Simulation summary

rev-vdW-DF2 run on CCHCHCCHO adsorbed on Ir(111) finished: smallest bond length between C of the adsorbate and Ir of the surface = 2.00 angstrom, smallest bond length between O of the adsorbate and Ir of the surface = 2.11 angstrom, longest C-C bond length in the adsorbate = 1.50 angstrom, longest carbon-hydrogen bond length in the adsorbate = 1.10 angstrom, length of the C–O bond in the adsorbed state = 1.27 angstrom